bare bixbyite Y2O3(111), recoil ejection of O from the surface, outermost O atom with 3 O-Y bonds to the surface, 10.19 eV recoil along the outward surface normal, 1.94 nm² cell, 0 K, single trajectory by r2SCAN molecular dynamics → magnetic moment within the O's atomic spheres (at 4.94 fs) 0.00 μB, magnetic moment within the O's atomic spheres (at 10.41 fs) 0.00 μB, magnetic moment within the O's atomic spheres (at 15.8 fs) 0.00 μB, magnetic moment within the O's atomic spheres (at 23.86 fs) 0.72 μB, magnetic moment within the O's atomic spheres (at 33.86 fs) 0.99 μB, magnetic moment within the O's atomic spheres (at 43.33 fs) 1.06 μB
Ir(111), with a quarter layer of O in fcc hollows (2×2), recoil ejection of O from the surface, kick along the outward normal to the O atom, which has 3 O-Ir bonds to the surface and is outermost, 1.02 nm² cell at 0 K, one trajectory after a recoil of 4.96 eV by r2SCAN molecular dynamics → magnetic moment within the O's atomic spheres (at 7.31 fs) 0.00 μB, magnetic moment within the O's atomic spheres (at 17.17 fs) 1.03 μB, magnetic moment within the O's atomic spheres (at 32.47 fs) 1.36 μB, magnetic moment within the O's atomic spheres (at 50.47 fs) 1.46 μB